Simulation summary

* Fr2NiH4 (space group I4/mmm): DFT (r2SCAN) volume per atom 24.3 Å³/atom
* WTi2SiC4 (space group Pm): DFT (PBEsol) volume per atom 12.2 Å³/atom
* AgTaSe3 (space group Cmcm): DFT (r2SCAN) volume per atom 21.4 Å³/atom
* Rb4K4Ag4As3P (space group Cm): PET-OMAD-S+D3(BJ) (machine-learned potential) volume per atom 27.7 Å³/atom
* Na2LiMoO3F3 (space group R3): vdW-DF3-opt1 volume per atom 12.1 Å³/atom
* Mg2HfZrRh2Ga2 (space group P-4m2): MS0 volume per atom 16.7 Å³/atom
* Hf4Zr2CoBi2 (space group Amm2): DFT (r2SCAN) volume per atom 21.5 Å³/atom
* Ta8Ga (space group Immm): DFT (PBEsol) volume per atom 17.4 Å³/atom
* CaNi2Cu4 (space group I4/mmm): MACE-MPA-0 (machine-learned potential) volume per atom 13.9 Å³/atom
* RhPt2Pd8 (space group C2/m): DFT (PBEsol) volume per atom 14.5 Å³/atom
* Fe2Pd7 (space group Fmmm): EAM (force field) volume per atom 14.1 Å³/atom
* SrCaMgAsSb (space group Cmc2_1): DFT (PBEsol) volume per atom 28.7 Å³/atom
* Ti3Rh3Pt3Cu2Pd (space group P-1): DFT (PBEsol) volume per atom 13.8 Å³/atom
* V2Sn (space group I4/mmm): PET-OMat-S (machine-learned potential) volume per atom 16.0 Å³/atom
* LaY3Ni4O10 (space group Pm): PET-MAD-S 1.6 (machine-learned potential) volume per atom 11.8 Å³/atom
* NiCu2Si (space group Fmmm): DFT (PBEsol) volume per atom 11.1 Å³/atom
* BaSrSn2N4 (space group I-4): DFT (r2SCAN) volume per atom 17.8 Å³/atom
* Cs2NH5 (space group Cm): BLYP+D3(BJ) (remark: doubtful: it relaxed to a cell whose proportions differ from the given one's by over 8%) volume per atom 19.6 Å³/atom
* BaMnF6 (space group R-3m): DFT (r2SCAN) volume per atom 13.8 Å³/atom
* YbCuSb (space group P6_3mc): DFT (PBEsol) volume per atom 20.7 Å³/atom
* Zn2ZrF8 (space group C2/m): DFT (PBEsol) volume per atom 12.7 Å³/atom
* Cd3Zn3Se5Te (space group Cm): DFT (PBEsol) volume per atom 26.1 Å³/atom
* Co3NiB4 (space group Cm): DFT (r2SCAN) volume per atom 7.7 Å³/atom
* Sr2AuO2Cl (space group R-3m): SevenNet-l3i5 (machine-learned potential) volume per atom 22.7 Å³/atom
* CsRbTlSb (space group Imm2): hybrid DFT (HSE06) volume per atom 44.7 Å³/atom
* Ba2SiSe2S3 (space group Cm): DFT (PBEsol) volume per atom 27.4 Å³/atom
* YPdBC (space group P4/nmm): DFT (PBEsol) volume per atom 13.3 Å³/atom
* Sc2SiGe (space group Pm): DFT (r2SCAN) volume per atom 18.6 Å³/atom
* HfHgGa2 (space group C2/m): MACE-MPA-0 (machine-learned potential) volume per atom 18.5 Å³/atom
* SrPd2ZnAl (space group I-4m2): r²SCAN+D3(BJ)-ATM volume per atom 19.7 Å³/atom
* MgCrAlO4 (space group Imma): DFT (PBEsol) volume per atom 9.8 Å³/atom
* MgSn3O4 (space group I4mm): PET-OMat-S+D3(BJ) (machine-learned potential) volume per atom 17.1 Å³/atom